Simulation summary

With DFT (LDA), we obtain for Cd3Zn3S4Te2 [P3m1] a calculated HOMO-LUMO gap of 0.195 eV.

Calculations on Zr substituting for Co in CoSn2 [I4/mcm] (1 in 8) with DFT (PBEsol) yield a DOS near EF (about ±0.4 eV) of 0.605 states/eV per atom.

With HISS, we obtain for the (001) surface of rock-salt ThN [Fm-3m] (10.2 Å film) (remark: doubtful: it includes the strain energy of another functional's geometry) a γ_surf of 1.2 J m-2.

Calculations on SrZnGe [P-6m2] with optPBE-vdW yield an average volume per atom of 25 Å^3/atom.

Calculations on Nb_Ir in CuNiIrS4 [Imma] (substitution level 1/4) with vdW-DF-C09 (remark: doubtful: it includes the strain energy of another functional's geometry) yield an energy of substitution of -2.1 eV.

With r2SCAN+rVV10, we obtain for the (100) surface of LaCoGeN [P4/nmm] (7.6 Å film) a γ_surf of 1.8 J m-2.

Calculations on ZrV3C4(11-20) [R-3m] (thickness t = 4.5 Å) with DFT (LDA) yield a DOS near EF (about ±0.2 eV) of 0.576 states/eV per atom.

With DFT (r2SCAN), we obtain for the (110) surface of MoRh3Zn2 [P4/mmm] (6.0 Å film) a work function Φ of 4.7 eV.

Calculations on neutral V_Si in Zr2Cu2GeSiSb2 [P-4m2] (32 atoms per supercell) with DFT (LDA) yield a DOS near EF (about ±0.4 eV) of 0.269 states/eV per atom.

Measurements on undoped GaAs0.25Sb0.75 (alloy, F-43m) find a band gap of 0.68 eV (polycrystal, 300 K, optical). Calculations on Sn_As in ordered GaAs0.25Sb0.75 [I-42m] (substitution level 1/4) with hybrid DFT (HSE06) yield a calculated max. energy gap near EF of 0.469 eV and a calculated HOMO-LUMO gap of 0.000 eV.

With r2SCAN+SOC, we obtain for VPt2Pd6(1 0 0) [Fmmm] (thickness t = 3.8 Å) a calculated bandgap of 0.0 eV.

Calculations on V8Mo4Cr(1 1 0) [C2/m] (thickness t = 7.6 Å) with DFT (PBEsol) yield a work function Φ of 4.0 eV.

Calculations on a free-standing 2D crystal of GeSiS3 [P21/c] (layer count 2) with HISS yield an ionization potential (IP) of 6.7 eV.

Calculations on the (010) surface of Au4InSn2 [Pbam] (10.4 Å film) with hybrid DFT (HSE06) (remark: doubtful: it includes the strain energy of another functional's geometry) yield a γ_surf of 0.6 J m-2.

With DFT (PBEsol), we obtain for Pd3ZnIn2 [P4/mmm] an average volume per atom of 16 Å^3/atom.

Calculations on neutral N_i in Hf3Co2Zn3 [P31m] (24 atoms per supercell) with DFT (LDA) yield a DOS near EF (about ±0.4 eV) of 0.644 states/eV per atom.

With hybrid DFT (HSE06), we obtain for Ca4HfNb3N8 [R-3m] a DOS near EF (about ±0.4 eV) of 0.234 states/eV per atom.

Calculations on Fe3Ni3Pt8In2 [Fmm2] with r2SCAN+rVV10 (remark: doubtful: it includes the strain energy of another functional's geometry) yield a formation energy from the elements of -0.3 eV atom⁻¹.

With hybrid DFT (HSE06), we obtain for ordered PbS0.5Se0.5 [I41/amd] an average volume per atom of 28 Å^3/atom.

With DFT (r2SCAN), we obtain for CaNiCN(1 0 0) [P4/nmm] (thickness t = 10.3 Å) a DOS near EF (about ±0.2 eV) of 0.419 states/eV per atom.

Calculations on Be4CdZn3Te8 [P3m1] with SevenNet-l3i5 (machine-learned potential) yield a formation energy from the elements of -0.4 eV atom⁻¹.

Calculations on Mn3Co2(0 0 1) [C2/c] (thickness t = 5.8 Å) with DFT (PBEsol) (remark: doubtful) yield a mean nearest-neighbour (NN) spacing of 2.263 Å, a distance between the top and bottom atomic planes of the slab of 4.904 Å and a smallest interatomic separation of 2.174 Å.

Calculations on P substituting for S (site 1 of 3) in HfSnS3Te [P3m1] (1 in 12) with HSE03 yield a DOS near EF (about ±0.4 eV) of 0.217 states/eV per atom.

Calculations on Al_Ge (next to 5 Ge, 2 Mo and 3 Ti) in TiMo2Ge6 [C222] (substitution level 1/24) with vdW-DF2 (remark: doubtful: it includes the strain energy of another functional's geometry) yield an energy of substitution of -1.0 eV.